Calculated properties

Q: What does PBEsol give for SrO3 in Aea2, #41?
A: The computed electronic band gap is 2.26 eV.

Q: What does MACE-MPA-0 (machine-learned potential) give for a neutral V(Cu) center in Zr4CuP in P4/mcc, #124 (24-atom simulation cell, with respect to the elemental phases)?
A: The formation energy E_f is 1.44 eV.

Q: What does HSE06 give for the (110) face of Mg4ZnIn5 in P4/mmm, #123 (film thickness 8.9 Å)?
A: The density of states N(E) averaged over approximately EF ± 0.2 eV is 0.355 states/eV per atom.

Q: What does PBEsol give for the (11-20) surface of YScCS in P63mc (7.1 Å film)?
A: The ionisation energy is 3.59 eV.